Calculations on MoCrO6 (P21/m) with AM05 yield a mean electron mass of 1.54 electron masses.